First-principles data

| Compound | Symmetry | Case | Method | Remark | Result |
|---|---|---|---|---|---|
| dissociation of [Pd(C2H3O2)(H2O)3]⁺ into [Pd(C2H3O2)(OH)(H2O)2] and H⁺ in aqueous solution | - | ligand, in any protonation state: acetate | PBE0-D3(BJ)/SMD//B3LYP-D4 with 12 explicit outer waters | the same calculation in ωB97M-V/SMD missed its lab check; the method's mean absolute error on like measurements is 2.2 log units | ionisation constant pKa at 25 °C 4.3 |
| zinc-blende GaAs | F-43m | interstitial N, in its lowest form at each charge | DFT-HSE06 | the spin is unsure | formation enthalpy change ΔHf of the defect (q = +1, EF = E_VBM) at -1.5% hydrostatic volumetric strain 84 meV; formation enthalpy change ΔHf of the defect (q = +1, EF = E_VBM) at +1.5% hydrostatic volumetric strain -82 meV; strain-induced change in formation energy of the defect in charge state +1 with the Fermi level at the valence band maximum, most favourable orientation, (001) biaxial strain of -2% -110 meV; formation enthalpy change of the defect in charge state +1 with uniaxial loading along [110] to -1% strain, preferred orientation, Fermi energy at the valence-band edge -51 meV; formation enthalpy change of the defect in charge state +1 with uniaxial loading along [110] to +1% strain, preferred orientation, Fermi energy at the valence-band edge -37 meV |
| bare m-HfO2(001) surface | - | C atom (bonded to O and Mo; one of 5 alike) of intact adsorbed Mo(CO)6, coverage 0.95 per nm² | r2SCAN ΔSCF on r2SCAN+rVV10 geometries | not checked against measurements; the surface is metastable, as it has a lower form; a bond of the surface opens | C 1s binding energy shift referenced to the C bonded to O and Mo in gas-phase hexacarbonylmolybdenum -1.36 eV; initial-state part of the C 1s shift (relative to C bonded to O and Mo in gaseous hexacarbonylmolybdenum) -0.43 eV; final-state (screening) part of the C 1s shift (relative to C bonded to O and Mo in gaseous hexacarbonylmolybdenum) -0.93 eV |
| rutile stannic oxide | P42/mnm | defect pair of a Sb-for-Sn substitution and an In-for-Sn substitution, charge +1, spin 1/2, about Cs symmetry, nucleus: Sb with 6 O at 1.96 to 2.01 Å, part of the defect, 5.08 Å from the atom with the most spin | PBEsol on HSE06 geometries | - | CQ(¹²¹Sb) 57.1 MHz; local spin population from Voronoi analysis 0.000 electrons |
| reaction Rh(C2H4)2(acac)* → Rh(C2H4)(acac)* + C2H4* on Rh(111) precovered with 10.2 O per nm² | - | 1.57 nm² cell, acac: acetylacetonate | rev-vdW-DF2 | this method missed its lab check on clean surfaces' barriers; any barrier to entering the layer is left out | transition-state energy relative to the gas-phase reactant -0.42 eV |
| SiHCl3 on Si-terminated tetragonal WSi2(112) with 9.6 CO nm⁻² preadsorbed | - | 1.24 nm² cell | optB88-vdW//rev-vdW-DF2 | the same calculation in rev-vdW-DF2 missed its lab check on clean surfaces; the surface itself rearranges; the layer rearranges into a lower form than its reference; the layer has a lower arrangement that the search missed; the search may have missed a lower arrangement of the layer; may include a further rebuilding of the surface; the layer is metastable | binding energy to the surface (negative if bound) -0.61 eV; change in E_ads with respect to the pristine surface (positive = less strongly bound) -0.11 eV |
| carborundum | P63mc | C on Si's site at the threading edge (a-type) dislocation, 4H polytype, Burgers vector 1/3⟨11-20⟩, line along [0001], glide plane (1-100), lowest core structure found, one defect per 10.1 Å of line | dielectric-dependent r2SCAN hybrid on r2SCAN geometries | the same calculation in r2SCAN missed its lab check in Si; the core shifts or is rebuilt, so it depends on the defects' spacing; may not be converged with the cell's size; a better reconstructed core would probably bind less | Eb to the dislocation (q = 0, Eb > 0 attractive) 4.22 eV |
| lone Hf ad-atom on Ag(111) | - | - | transition-state theory on PBEsol | the same calculation in r2SCAN+rVV10 missed its lab check on barriers; functionals disagree on its spin; the prefactor is assumed, and may be tenfold off; only a scale, as the barrier is under 3 kT | rate constant k_hop(25 °C) per path, easiest direction 1.3e+12 s⁻¹; rate constant k_hop(100 °C) per path, easiest direction 2.2e+12 s⁻¹; rate constant k_hop(250 °C) per path, easiest direction 4.4e+12 s⁻¹; rate constant k_hop(400 °C) per path, easiest direction 6.9e+12 s⁻¹ |
| fluorinated α-Al2O3(0001) with 15.3×10¹⁴ F/cm² | - | ligand transfer F* + BI3 → I* + BFI2, which hands I to a top Al atom (originally bonded to 3 O and 3 F), 1.37 nm² cell | ωB97M-V//r2SCAN+rVV10 | not checked against measurements | adsorption energy of the reactant in the initial state, negative when bound -0.46 eV; reaction energy with the surface in its lowest-energy configuration found, separated reactants to separated products 0.96 eV |
| a free-standing (0001) film of 7 cation layers cut from wurtzite (P63mc) ZnO | - | 2×2 cell, with 2 × (OH⁻ added on the positive face and H⁺ added on the negative face), doped with 1 Ca for Zn per 36 Å² cell, dopants in the outermost cation layer at the polarization's negative face | r2SCAN+rVV10 | not checked against measurements; sensitive to the arrangement of H | E_vac offset change vs. undoped film (P+ face minus P− face) 0.04 eV |
| hexagonal lanthanum(III) oxide | - | defect pair of an O interstitial and an Al-for-La substitution, charge -2 | DFT-r2SCAN | such values missed their lab check | initial-state O 1s core-level shift ΔEB with respect to the perfect crystal for the atom at 0.8 Å from the defect centre -0.12 eV; initial-state O 1s core-level shift ΔEB with respect to the perfect crystal for the atom at 2.2 Å from the defect centre -1.05 eV; initial-state O 1s core-level shift ΔEB with respect to the perfect crystal for the atom at 2.6 Å from the defect centre 0.02 eV; ΔEB(O 1s) relative to the perfect crystal (initial state, mean of 2 atoms 2.8 Å from the defect centre) -0.21 eV; ΔEB(O 1s) relative to the perfect crystal (initial state, mean of 2 atoms 3.5 Å from the defect centre) -0.02 eV; ΔEB(O 1s) relative to the perfect crystal (initial state, mean of 2 atoms 3.7 Å from the defect centre) -0.52 eV |
| OH-terminated α-cristobalite SiO2(101) with 4.9 single Si-OH groups per nm² | - | band of the Si-O stretch of O bonded to Ge and Si (mixed with the Ge-O stretch of O bonded to Ge and Si; one mode per cell) at the reacting site after the step Ge-O-H* + Hf(NMe2)4 → Ge-O-Hf(NMe2)3* + HNMe2 (earlier: GeCl4 binds at O-H and loses Cl as HCl, then H2O replaces the grafted group's Cl with OH, releasing HCl (three times)), 1.6 nm² cell | DFT-PBEsol | such values missed their lab check in r2SCAN+rVV10; the product may have lower forms | harm. freq. 1066 cm⁻¹ |
| Si(111):H with a single H on every topmost Si atom | - | F atom (in C5H3F6O2; bonded to C; one of 6 alike) of reacted hexafluoroacetylacetone (enol) (turned into C5H3F6O2 (with H from the slab, on Si)), coverage 0.87 per nm² | r2SCAN ΔSCF on r2SCAN+rVV10 geometries | not checked against measurements; other products may be lower | F 1s chemical shift relative to F bonded to C in gas-phase Hhfac, mean over 6 alike atoms -1.70 eV; initial-state part of the F 1s shift (relative to F bonded to C in gaseous Hhfac, a mean over 6 such atoms) -0.80 eV; final-state (screening) part of the F 1s shift (relative to F bonded to C in gaseous Hhfac, a mean over 6 such atoms) -0.90 eV |
| InAlP2 | P-4m2 | Na on Al's site | r2SCAN with HSE06 band edges + a polaron self-interaction correction | such peaks were too low in GaN | free-to-bound emission peak (radiative electron capture, initial q = -1) 1.08 eV |
| lone Cr ad-atom on Al(111) | - | - | DFT-PBEsol | the same calculation in r2SCAN+rVV10 missed its lab check on metal adatoms | adsorption energy relative to the free atom (negative = bound) -2.277 eV |
| H/Si0.5Ge0.5(100)-(2×1) with 1 H on every dimer atom | - | reaction Si-H* + SiCl4 → Si-SiCl3* + HCl (ligand exchange on a hydrogen-ended surface), 1.22 nm² cell | HSE06-D3(BJ)//r2SCAN+rVV10 | not checked against measurements; one random arrangement of the alloy | Ea (relative to the adsorbed state) 1.93 eV; relative energy of the transition state (zero = separated reactants) 1.47 eV; reverse activation energy from the adsorbed products 1.52 eV; effective energy barrier including the desorption step (largest climb from any state to any later state) 1.93 eV |
| rocksalt-structured GaN with 6.25% of its cation sites taken by Zn and 2.08% by W | - | stress-free, one quasi-random Ga44Zn3WN48 cell | DFT-r2SCAN | the same calculation in r2SCAN+rVV10 missed its lab check | energy referenced to the wurtzite polymorph 873.4 meV per formula unit |
| interstitial B at the coincidence interface of tetragonal MoSi2(110) with Ti(0001) | - | most stable site, one solute atom per 0.71 nm², matched at 4:9 surface cells, rotated by 0.1°, Ti strained by 2.8% and 2.5% | DFT-r2SCAN | an idealized interface, with no sites tried inside the Ti; a lower, rearranged form isn't counted | shortest B-Si distance from the solute 1.92 Å; shortest B-Ti distance from the solute 2.13 Å; shortest B-Mo distance from the solute 2.46 Å; Voronoi cell volume of the B solute 10.2 Å3 |
| the gas-phase silylation Ta((CH3)3CN)(N(CH3)2)3 + SiHCl3 → Ta((CH3)3CN)(N(CH3)2)2(SiCl3) + HN(CH3)2 | - | - | transition-state theory with Eckart tunneling on PW6B95-D3(BJ)//ωB97X-D3(BJ) | not checked against measurements; one step's saddle wasn't found in DFT | log₁₀ of the rate coefficient in cm³ molecule⁻¹ s⁻¹ at 100 °C in the high-pressure limit -22.2; log₁₀ of the rate coefficient in cm³ molecule⁻¹ s⁻¹ at 200 °C in the high-pressure limit -20.7; log₁₀ of the rate coefficient in cm³ molecule⁻¹ s⁻¹ at 300 °C in the high-pressure limit -19.7; log₁₀ of the rate coefficient in cm³ molecule⁻¹ s⁻¹ at 400 °C in the high-pressure limit -19.0 |
| zinc-blende CdTe | F-43m | P on Te's site next to a vacancy of Cd, charge -2, C3v symmetry, local vibrational mode: the 2nd highest of 2 | PBEsol at r2SCAN's lattice | may lie within the host's longitudinal optical band | harmonic frequency calculated in the 64-atom host supercell with one k-point 156 cm⁻¹ |
| the reaction Mo(NH2)(CO)4* → Mo(NH2)(CO)3* + CO* on Mo/N-terminated β-Mo2N(001) | - | - | rev-vdW-DF2 | this method missed its lab check; a ligand is bound by another atom than usual; the barrier may be far too high, as the path may not begin at the reactant's lowest pose | activation energy (Ea) relative to the adsorbed reactant state 0.48 eV |
| aqueous-phase hydrolysis of the Si–O linkage in Si(CH3)3-OH, a cluster mimicking a low-dielectric-constant organosilicate, with the assistance of H3PO4 | - | 3 further explicit waters, etchant at 1 mol/L, associative path | r2SCAN-D4/SMD//B3LYP-D4 | this method missed its lab check | free energy of the pre-reaction complex with respect to the isolated reactants at 25 °C 19.1 kJ mol⁻¹; first transition-state free energy with respect to infinitely separated reactants (silicon–oxygen bond formation and hydrogen transfer, 25 °C) 78.3 kJ mol⁻¹; free energy of the adduct intermediate relative to the isolated reactants at 25 °C 78.6 kJ mol⁻¹; product-complex free energy at 25 °C, referenced to the free reactants 6.8 kJ mol⁻¹ |
| ordinary Si–O bond near the interface between the SiO2 film and Si0.5Ge0.5(001) strained to match Si | - | 0.6 Å into the Si0.5Ge0.5 from interface 1, total charge 0, reaction: Si-O + HF → Si-F + H-O | DFT-r2SCAN | one path at one site in one model; not checked against measurements | ΔE‡ (forward) 1.02 eV; reverse barrier 0.42 eV; ΔE = E_final − E_initial 0.60 eV |
| intermediate in the aqueous cleavage of the Ge-Ge bond of GeH3-GeH3 (a cluster model of germanium) by OH⁻ with N(CH3)4⁺ | - | 3 further explicit waters, etchant at 1 mol/L, its parts already together, direct path with no adduct; at this point: with the bond broken and a new group on the center | ωB97M-V/SMD//B3LYP-D4 | - | q_IAO(central Ge) 0.80 e; q_IAO(leaving Ge) -0.40 e; Wiberg bond order of the new Ge–O bond 0.72 |